Simulation summary

PBE0-D3(BJ)//ωB97X-D3(BJ) gives the product complex of the gas-phase ligand exchange Cu(P(CH3)3)(acac) + AlH3 → CuH(P(CH3)3) + AlH2(acac) (singlet; acac: acetylacetonate) (remark: not checked against measurements) an enthalpy at 298 K relative to the separated reactants of -217.8 kJ/mol. DD-r²SCAN gives Ta substituting for Hf in HfO<sub>2</sub> (space group Pca2<sub>1</sub>, no. 29) (net spin 0 μB at charge +1 and 1 μB at charge 0) (remark: such values missed their lab check) a relaxation energy (charge +1, from the geometry of charge 0) of 0.98 eV, a Huang Rhys factor (charge +1, from the geometry of charge 0) of 18, an effective phonon energy (charge +1, along the +1/0 configuration coordinate) of 49 meV, a relaxation energy (charge 0, from the geometry of charge +1) of 0.95 eV, a Huang Rhys factor (charge 0, from the geometry of charge +1) of 18 and an effective phonon energy (charge 0, along the +1/0 configuration coordinate) of 46 meV. r²SCAN+rVV10 with HSE06 band edges gives interstitial N in 2H-WS<sub>2</sub> (space group P6<sub>3</sub>/mmc, no. 194) (remark: a lower state may be missing) a transition level above valence band (0/-1) of 0.66 eV and a transition level below conduction band (0/-1) of 0.92 eV. DD-PBE0 predicts that a substitutional nitrogen impurity (N_O) in amorphous InGaZnO<sub>4</sub> prepared by melt quenching at 270 K/ps (at an O site originally bonded to Zn at 1.93 Å, In at 2.06 Å, In at 2.13 Å) (remark: a learned potential made the glass; not checked against measurements, and a related check on crystals missed; one site in one model) has a reaction energy of filling the O vacancy (negative if favourable) (from ½N2, charge 0 when empty and -1 when filled, Fermi level at the conduction band minimum) of 1.09 eV and a reaction energy of filling the O vacancy (negative if favourable) (from ½N2, charge +2 when empty and -1 when filled, Fermi level at the conduction band minimum) of 0.49 eV. r²SCAN+rVV10 gives a top Zr atom (originally bonded to 6 F) carrying 1 NH2 (the surface has 1 F fewer) on β-ZrF4(100) (1.54 nm² cell) a Bader charge of the Zr atom of 2.84 e, a total Bader charge of the ligands of -0.56 e, an outward displacement of the Zr atom of 0.01 Å, a length of the Zr atom's shortest bond to the surface of 2.02 Å and a number of the Zr atom's remaining bonds to the surface of 4. r2SCAN meta-GGA predicts that an O atom (bonded to 2 In and 2 Zn at 1.92 to 2.20 Å) in amorphous In-Zn oxide (In:Zn = 1:2) (defect-free, quenched sample 2) (remark: such values missed their lab check; a learned potential made the glass) has a quadrupole coupling C_Q of ¹⁷O of -3.90 MHz and a field-gradient asymmetry η of 0.87. B2GP-PLYP-D3(BJ)//ωB97X-D3(BJ) gives the gas-phase dissociative ionization e⁻ + GeMe3(NMe2) → GeMe2(NMe2)⁺ + CH3 + 2 e⁻ (remark: not checked against measurements) a thermochemical threshold energy at 0 K of 8.87 eV. HSE06 on r²SCAN geometries gives an In atom (bonded to 7 O; to 6 O without the defect; 3.90 Å from the defect) at an O vacancy holding one H (charge -1; as H on metal; the missing O was bonded to 3 In; nearest metals In at 2.1 Å, In at 2.2 Å, In at 2.4 Å, Ga at 2.9 Å and In at 3.5 Å) in non-crystalline In–Ga–Zn oxide with [In]:[Ga]:[Zn] = 10:1:1 (remark: such values missed their lab check, which had only other elements; a learned potential made the glass; it may ionize in a larger cell; metals trap two of the electrons, and in HSE06 such forms are almost never as stable as charge +1; includes a lasting rearrangement of the glass) a quadrupole coupling C_Q of ¹¹⁵In of 141 MHz.